Computed values

compound	space group	theory	result
Na2Bi2PaSe6 (sodium bismuth protactinium selenide)	C2/m	r²SCAN+rVV10	closest Pa–Se contact distance 2.86 Å; closest Bi–Se contact distance 2.91 Å; closest Na–Se contact distance 2.99 Å
AcAgHg2F8 (actinium silver mercury fluoride)	I-4m2	DFT (r2SCAN)	closest Hg–F contact distance 2.42 Å; closest Ac–F contact distance 2.50 Å; closest Ag–F contact distance 2.55 Å